First-principles data

[r2SCAN] In-Ga-Zn oxide (amorphous, 3:1:1 metal atomic ratio), O atom (bonded to 1 In, 1 Ga and 1 Zn; 2.96 Å from the defect) at an O vacancy (charge +2; the missing O was bonded to 1 In, 1 Ga and 1 Zn; nearest metals In at 2.1 Å, Ga at 2.1 Å, Zn at 2.4 Å, In at 3.2 Å and Ga at 3.3 Å) (remark: such values missed their lab check; a learned potential made the glass): quadrupole coupling C_Q of ¹⁷O = -3.32 MHz, field-gradient asymmetry η = 0.66